the gas-phase dissociation La(NMe2)2(OH)⁻ → La(NMe2)(OH)⁻ + NMe2; ωB97M-V//ωB97X-D3(BJ) (remark: not checked against measurements); dissociation energy at 0 K 3.04 eV
hydroxylated α-cristobalite SiO<sub>2</sub>(101) (single silanols, 4.9 OH/nm²), band of the Hf-O stretch of OH bonded to Hf and Ti (mixed with the Hf-O stretch of O bonded to Hf and Ti; skeletal bend at Ti bonded to three Cl and two O; one mode per cell) at the reacting site after the step Hf-O-H* + TiCl4 → Hf-O-TiCl3* + HCl (earlier: HfCl4 binds at O-H and loses Cl as HCl, then H2O replaces the grafted group's Cl with OH, releasing HCl (three times)), lateral cell size 1.6 nm²; rev-vdW-DF2 (remark: not checked against measurements; the product may have lower forms); infrared intensity (per cell, field normal to the surface) 4.6 km/mol
CH2CHCO adsorbed on Ni(111); r²SCAN+rVV10//rev-vdW-DF2 (remark: the same calculation in rev-vdW-DF2 missed its lab check); formation energy (against CH4(g), H2O(g) and H2(g)) 3.58 eV
a-GaZnO (Ga:Zn = 5:1), Zn atom (neighbours O at 1.95, 1.96 and 1.97 Å; H at 1.70 Å; nearest metal Ga at 2.96 Å; 1.7 Å from the defect) at interstitial H (charge -1; as H on metal; nearest metals Zn at 1.7 Å, Ga at 1.7 Å, Ga at 2.6 Å, Ga at 2.6 Å and Ga at 3.3 Å); HSE06 on r²SCAN geometries (remark: such values missed their lab check; a learned potential made the glass; usually not the lowest form at this charge); quadrupole coupling C_Q of ⁶⁷Zn 25.6 MHz; field-gradient asymmetry η 0.40
splitting of MoO<sub>2</sub>(OH)-OMoO<sub>2</sub>OH (MoO<sub>3</sub> model cluster) at the Mo–O bond by H<sub>2</sub>O<sub>2</sub> (its O–O bond remaining unbroken) under aqueous conditions, 3 extra explicit H2O, [etchant] = 1 M, incoming ligand coordinates to the metal first; ωB97M-V/SMD//B3LYP-D4 (remark: this method missed its lab check; includes the metal's uptake of water; the metal may hold too few waters; forms with a further bridge, which can be much lower, were left out); electronic energy of the third intermediate relative to the separated reactants (with the bond whole and a new group other than water on the metal) -79.6 kJ/mol; electronic energy of the fourth transition state relative to the separated reactants (Mo-O breaks) -27.3 kJ/mol; electronic energy of the product complex relative to the separated reactants -72.5 kJ/mol
wurtzite ZnO (P6<sub>3</sub>mc), Rh substitutional on Zn (Rh<sub>Zn</sub>), neutral defect with 3 unpaired electrons, directionally averaged; r²SCAN + T-matrix and Boltzmann transport (remark: this method missed its lab check; leaves out scattering by the defect's spin or reorientation); lattice thermal conductivity at 300 K (1e17 defects/cm³) 48.0 W/(m K); lattice thermal conductivity at 300 K (1e18 defects/cm³) 47.4 W/(m K); lattice thermal conductivity at 300 K (1e19 defects/cm³) 43.3 W/(m K); lattice thermal conductivity at 300 K (1e20 defects/cm³) 31.1 W/(m K); lattice thermal conductivity at 300 K (1e21 defects/cm³) 14.6 W/(m K)
vacancy-compensated Tb-doped Hf<sub>0.5</sub>Zr<sub>0.5</sub>O<sub>2</sub> (monoclinic, P21/c) with 12.5% Tb on cation sites and 3.12% vacancies on O sites, fully relaxed Hf<sub>14</sub>Zr<sub>14</sub>Tb<sub>4</sub>O<sub>62</sub> supercell, one special quasi-random structure; GGA-PBEsol (remark: not checked against measurements); energy relative to the polar Pca21 phase -27.3 meV per formula unit
tellurobismuthite (Bi<sub>2</sub>Te<sub>3</sub>), Mn interstitial (Mn<sub>i</sub>); r²SCAN+rVV10; distance from the Mn atom to its nearest neighbour, Te (charge +2) 2.88 Å